DFT results

compound & functional & remark & result \\
\hline
Fm-3m SnF3(110)/Ia-3 Lu2O3(110) junction & r²SCAN+rVV10 & - & ideal work of separation 1.19 J/m2; closest atomic contact across the interface 1.99 Å; interface dipole barrier 2.71 eV \\
Cmcm CaTi2O4(001)/I-42m Cu2CdSiTe4(110) junction & r²SCAN+rVV10 & this method failed a lab check: work of separation & ideal work of separation 1.22 J/m2 \\
Sb(0001)/SiO2(100) (rutile structure) interface & r²SCAN+rVV10 & this method failed a lab check: a work of adhesion's change between two substrates & ideal work of separation 0.21 J/m2; adhesion work (no more than twice the surface energy of the metal) 0.21 J/m2 \\
I4/mmm MoSi2(001)/P4/mmm K2PtCl4(111) junction & r²SCAN+rVV10 & this method failed a lab check: work of separation & ideal work of separation 0.67 J/m2 \\
R-3m Pt2Te3(0001)/Cmc21 Cs2Se3(110) junction & r²SCAN+rVV10 & this method failed a lab check: work of separation & ideal work of separation 0.29 J/m2 \\
CaCl2O4 homobilayer & r²SCAN+rVV10 & - & W_sep 0.332 J/m2; interlayer shear force constant per unit area 38.9 GPa/nm; vertical gap between the layers' outermost atomic centres 1.850 Å \\
Fdd2 PdF4(110)/R-3m AgScO2(0001) junction & r²SCAN+rVV10 & - & ideal work of separation 1.66 J/m2; closest atomic contact across the interface 2.16 Å; interface dipole barrier 4.52 eV \\
Fd-3m Ge(110)/Cmcm BaCu4S3(011) junction & r²SCAN+rVV10 & - & ideal work of separation 1.17 J/m2; closest atomic contact across the interface 2.28 Å; interface dipole barrier 0.73 eV \\
Pt3Sn(111)/B-terminated ReB2(0001) (rhenium diboride structure) interface & r²SCAN+rVV10 & - & ideal work of separation 2.26 J/m2; adhesion work (no more than twice the surface energy of the metal) 2.26 J/m2; wetting angle 71 deg; interface spacing 1.49 Å \\
Cu(001) on WO3(010) (monoclinic tungsten trioxide structure) & r²SCAN+rVV10 & this method failed a lab check: a work of adhesion's change between two substrates & ideal work of separation 0.85 J/m2; adhesion work (no more than twice the surface energy of the metal) 0.85 J/m2; wetting angle 126 deg \\
Cmcm CaAg(010)/I-42d CuAlS2(110) junction & r²SCAN+rVV10 & this method failed a lab check: work of separation & ideal work of separation 1.19 J/m2 \\
Fd-3m Si(100)/P43212 ZnP2(001) junction & r²SCAN+rVV10 & - & ideal work of separation 1.45 J/m2; closest atomic contact across the interface 2.30 Å; interface dipole barrier 0.68 eV \\
Mo(110)/C-terminated W2C(110) (ζ-Fe2N structure) interface & r²SCAN+rVV10 & - & ideal work of separation 4.48 J/m2; adhesion work (no more than twice the surface energy of the metal) 4.48 J/m2; wetting angle 71 deg; interface spacing 1.60 Å \\
R-3m PtCoO2(0001)/I4/mcm Mo5Si3(110) junction & r²SCAN+rVV10 & - & ideal work of separation 6.42 J/m2; closest atomic contact across the interface 2.45 Å; contact potential difference (CPD) 0.82 eV \\
Pm-3m MgPd(111)/P-31m InSiTe3(0001) junction & r²SCAN+rVV10 & this method failed a lab check: work of separation & ideal work of separation 1.29 J/m2 \\
Cmc21 Gd3GaO6(110)/Pnma GdAlO3(001) junction & r²SCAN+rVV10 & - & ideal work of separation 2.52 J/m2; closest atomic contact across the interface 1.96 Å; interface dipole barrier -1.56 eV \\
P63/mmc Ti2AlC(0001) on Pm-3m YbPd(111) & r²SCAN+rVV10 & - & ideal work of separation 3.36 J/m2; closest atomic contact across the interface 2.59 Å; contact potential difference (CPD) 0.84 eV \\
P42/mnm NiF2(100) on Fm-3m SnTe(110) & r²SCAN+rVV10 & - & ideal work of separation 0.87 J/m2; closest atomic contact across the interface 2.35 Å; interface dipole barrier 1.34 eV \\
Pnma SrY2O4(001)/I4/mmm Ca4Bi2O(001) junction & r²SCAN+rVV10 & - & ideal work of separation 0.95 J/m2; closest atomic contact across the interface 2.34 Å; interface dipole barrier -0.83 eV \\
Pnma Ru2Si(010)/P42/mnm MoO2(100) junction & r²SCAN+rVV10 & - & ideal work of separation 2.17 J/m2; closest atomic contact across the interface 1.73 Å; contact potential difference (CPD) -1.41 eV \\
F-43m GaN(110)/P63/mmc BN(0001) junction & r²SCAN+rVV10 & - & ideal work of separation 0.37 J/m2; closest atomic contact across the interface 3.21 Å; interface dipole barrier 0.33 eV \\
Fd-3m LiZn(111)/Im-3m Cr(111) junction & r²SCAN+rVV10 & - & ideal work of separation 3.23 J/m2; closest atomic contact across the interface 2.59 Å; contact potential difference (CPD) -0.84 eV \\
P42/n Zr3Si(110)/Pnnm NiSb2(010) junction & r²SCAN+rVV10 & - & ideal work of separation 2.86 J/m2; closest atomic contact across the interface 2.74 Å; contact potential difference (CPD) -0.96 eV \\
Fm-3m PrH2(111)/Pnma TaVO5(010) junction & r²SCAN+rVV10 & this method failed a lab check: work of separation & ideal work of separation 1.63 J/m2 \\